{"formula": "Ag3Zn2", "sg": "C2/m", "xc": "r²SCAN", "CIELAB lightness": 89, "colour parameter a*": 6, "b* value": 8, "CIELAB chroma C*": 10}
{"formula": "C4H12N14O2", "sg": "P21/c", "xc": "r2SCAN+rVV10 shifted to the HSE06 gap", "photon energy at which the direct absorption coefficient reaches 1 μm⁻¹ [eV]": 4.62, "theoretical blueshift of the absorption onset from the bandgap [eV]": 0.18, "photon energy at which the direct absorption coefficient reaches 10 μm⁻¹ [eV]": 4.62, "α_direct at λ = 589 nm [per μm]": 0.00, "limiting efficiency of a 0.5-micrometre-thick solar cell based on the direct absorption spectrum [%]": 0.0}
{"formula": "Sc2TaMn5B2", "sg": "P4/mbm", "xc": "r²SCAN", "magnitude of the Sc spin magnetic moment with spin-orbit coupling [μ_B]": 0.31, "magnitude of the Ta spin magnetic moment with spin-orbit coupling [μ_B]": 0.70, "magnitude of the B spin magnetic moment with spin-orbit coupling [μ_B]": 0.23, "total spin magnetic moment with spin-orbit coupling [μB per formula unit]": 9.62}
{"formula": "ZrNbSi", "sg": "I4/mmm", "xc": "r²SCAN", "abs(CQ) for Nb [MHz]": 29.1, "maximum niobium nuclear quadrupole resonance (NQR) frequency [MHz]": 4.79, "electric field gradient (EFG) Vzz at silicon nuclei [×10²¹ V/m²]": -0.92, "EFG asymmetry parameter η at the Si site": 0.00}
{"formula": "SrTiPd2", "sg": "P4/mmm", "xc": "r²SCAN", "CIELAB lightness": 77, "colour parameter a*": 5, "b* value": 16, "CIELAB chroma C*": 17}
{"formula": "K2CaMgP2", "sg": "Ibam", "xc": "r2SCAN+rVV10", "mean Bader atomic volume of potassium [Å^3]": 24.1, "mean Bader atomic volume of calcium [Å^3]": 14.9, "mean Bader atomic volume of magnesium [Å^3]": 7.0, "mean Bader atomic volume of phosphorus [Å^3]": 47.9}
{"formula": "Zr2Co3Pt", "sg": "R-3m", "xc": "r²SCAN", "imaginary part of the interband dielectric function at 0.5 eV": 59, "imaginary part of the interband dielectric function at 0.75 eV": 57, "imaginary part of the interband dielectric function at 1 eV": 48, "imaginary part of the interband dielectric function at 1.25 eV": 43, "imaginary part of the interband dielectric function at 1.5 eV": 41, "imaginary part of the interband dielectric function at 2 eV": 27}
{"formula": "BaMn2AsP", "sg": "I4mm", "xc": "r²SCAN", "shortest Mn–P distance [Å]": 2.45, "shortest Mn–As distance [Å]": 2.54, "shortest Ba–P distance [Å]": 3.46}